Computed values

We ran PBE on orthorhombic Al3SbP2As2 (Fmm2, orthorhombic) and found that its frequency of the lowest Γ-point optical mode (negative values denote imaginary frequencies) is 50.36 cm^-1. When InGaSe2 (R3m) (-1% biaxial strain in the (0001) plane) is calculated with PBE+D3(BJ), the total energy per atom referenced to zero strain is 1.722 meV/atom and the average in-plane stress (tensile positive) is -0.946 GPa.